Calculated properties

| Compound | Space group | Case | Method | Remark | Result |
|---|---|---|---|---|---|
| TaF5 adsorbed on Al-terminated Al3Ta(110) precovered with 17.2 H per nm² | - | surface cell area 1.4 nm² | r2SCAN+rVV10//rev-vdW-DF2 | the same calculation in rev-vdW-DF2 missed its lab check on clean surfaces; the surface itself rearranges; the search may have missed a lower arrangement of the layer; may include a further rebuilding of the surface | binding energy to the surface (negative if bound) -1.70 eV |
| Mo3Al | Pm-3n | Cr3Si-type structure, in shear on (011) along [100], other stresses relaxed | r²SCAN | - | lowest phonon frequency on a small supercell's q-grid at shear strain γ = 28% (zone-center acoustic modes omitted, negative for an unstable mode) 1.91 THz |
| Al3Li | Pm-3m, cubic | Cl at a vacancy of Al near Al on Li's site | r²SCAN | not checked against measurements; may not be converged with the cell's size | formation energy relative to that of off-center Cl on Li's site -0.96 eV |
| diamond cubic Si | Fd-3m | Al on Si's site next to interstitial C, net spin 0 μB at charge +1 and 1 μB at charge 0, in a metastable form at charge +1 | DD-r2SCAN | the same atoms are lower as another defect; one charge would lose its carrier to a band | ε(+/0) − E_v -0.12 eV; E_c − ε(+/0) 1.27 eV |
| F adsorbed on clean Rh(100), coverage 3.5 nm⁻² | - | reaction 1/2 F2(g) → F(surface), 1.15 nm² surface cell | rev-vdW-DF2//r2SCAN+rVV10 | r2SCAN+rVV10 missed its lab check | mean reaction energy between zero coverage and this coverage -2.84 eV; mean energy of reaction for raising the coverage from 0.9 per nm² to this value -2.84 eV |
| Al8SbAs7 | F-43m | Ca on Al's site, an ordered alloy, on the 16e site with 4 As neighbours at a mean 2.48 Å, in the growth that favours it most, with chemical potentials relative to the elements of -2.23 eV for Ca and -0.54 eV for Al | r2SCAN with HSE06 band edges | not checked against measurements | defect formation energy of the -1 charge state for E_F at the valence band edge 2.66 eV; midgap formation energy 1.83 eV |
| InP (indium phosphide) | F-43m, cubic | S_P substitutional defect at a 90° Shockley partial with P core, Burgers vector 1/6⟨112⟩, line along ⟨110⟩, glide plane (111), core structure: glide set, with the double-period reconstruction, one defect per 16.7 Å of line | r²SCAN | this method missed its lab check in Si; includes the potential of a charged line, which depends on the cell | segregation energy to the dislocation with E_F at VBM + 0.49 eV, sign chosen so that positive means attraction 0.00 eV; segregation energy to the dislocation with E_F at VBM + 1.03 eV, sign chosen so that positive means attraction 1.00 eV |
| cubic yttria | Ia-3, cubic | Ca–N complex (Ca_Y–N_O), charge +1, spin 1/2, on the Y site with 6 O at a mean 2.28 Å, about C1 symmetry, nucleus: Ca with 5 O at 2.27 to 2.33 Å and 1 N at 2.36 Å, part of the defect, 2.36 Å from the atom with the most spin | r2SCAN on HSE06 geometries | the isotropic part lacks core polarization | A_iso(⁴³Ca) 1.28 MHz; anisotropic ⁴³Ca hyperfine constant b (A∥ = a + 2b) -1.28 MHz |
| 4H-silicon carbide | - | Sc–Si complex (Sc_Si–Si_C), lowest formation energy configuration for each q | HSE06 | its two charges lie on unlike sites or axes; a charge isn't stable at this strain; not checked against measurements | defect level E(+3/+1) − E_v, hydrostatic strain with ΔV/V₀ = -1.5% 1.028 eV; defect level E(+3/+1) − E_v, hydrostatic strain with ΔV/V₀ = +1.5% 0.876 eV; defect level E(+3/+1) − E_v, (001) biaxial strain of +2% 0.624 eV; CTL (+3/+1) from the valence band edge at +1% strain, [100] uniaxial loading, most favourable orientation 0.838 eV |
| a single Fe adatom at an A step (with a square microfacet) of Pt(111) | - | - | r2SCAN+rVV10 | this method missed its lab check on barriers; the slab's magnetism may be an artefact | diffusion barrier for hops on the terrace above the step 0.202 eV; edge-diffusion activation barrier at the lower step edge (hop mechanism) 0.792 eV; step-descent barrier by hopping, from the upper step edge 0.591 eV; additional step-edge barrier for hopping down, taken as descent saddle energy minus terrace saddle energy 0.347 eV; step-down diffusion barrier via atomic exchange, relative to the upper-edge site 0.343 eV; saddle-point energy for step descent by exchange relative to the terrace-diffusion saddle point 0.099 eV |
| wurtzite gallium nitride | - | Al–Fe complex (Al_Ga–Fe_Ga), charge 0, spin 5/2, about C1 symmetry, nucleus: Ga with 4 N at 1.94 to 1.95 Å, 3.18 Å from the atom with the most spin, the lower in isotropic coupling's size of 2 such | PBEsol on HSE06 geometries | the isotropic part lacks core polarization | Fermi contact term for ⁶⁹Ga 9.63 MHz; Ga-69 dipolar hyperfine constant A_dip (A∥ = A_iso + 2A_dip) 1.25 MHz |
| amorphous In-Zn-O with In:Zn = 1:1 | - | O atom (bonded to 3 In and 1 Zn; 2.99 Å from the defect) at an O vacancy holding two H (charge 0; as two H on metals; the missing O was bonded to 2 In and 2 Zn; nearest metals Zn at 2.0 Å, In at 2.1 Å, Zn at 2.5 Å, In at 2.7 Å and In at 3.4 Å) | r²SCAN | such values missed their lab check; a learned potential made the glass; the structure isn't a minimum in HSE06 | ¹⁷O QCC (C_Q) 3.55 MHz; EFG tensor asymmetry 0.76 |